Computed values

With r²SCANh, we obtain for Nb3Hf4Lu3O20 [No. 15] a calculated energy gap of 5.08 eV.
With GW (G₀W₀@r²SCAN), we obtain for Co2ZnS4 [No. 227] (start: r²SCAN) a calculated energy gap of 1.33 eV.